First-principles data

r2SCAN+rVV10 run on α-cristobalite SiO2 (101) with silanol number αOH = 4.9 nm⁻² (single silanols), surface O atom (bonded to H and Si, and to Ga of the adsorbate; donating an H bond to O; 0.1 Å below the adsorbate-free surface's top heavy atom) beside the adsorbed product of the step O-H* + GaMe3 → O-GaMe2* + CH4, coverage = 0.61/nm2 (remark: the product may have lower forms) finished: oxygen–hydrogen bond length = 0.97 Å, oxygen–silicon bond length = 1.66 Å, distance from surface O to the bonded Ga atom of the adsorbate = 2.23 Å, donated H-bond length (H···O) = 2.25 Å